r2SCAN run on pyrope (Mg3Al2Si3O12) finished: harmonic vibrational heat capacity per unit volume at 298 K calculated with r2SCAN = 2.88 MJ/(m³·K)